Simulation summary

formula, space group, system, theory, remark, isotropic hf interaction constant a of ⁶⁹Ga [MHz], ⁶⁹Ga anisotropic hyperfine parameter b (A∥ = a + 2b) [MHz]
wurtzite GaN, P63mc, "Al on Ga's site next to Li on Ga's site, charge 0, spin 1, about C1 symmetry, nucleus: Ga with 4 N at 1.92 to 1.94 Å, 1.94 Å from the atom with the most spin", HSE06 hybrid DFT, the isotropic part lacks core polarization, -52.5, 0.70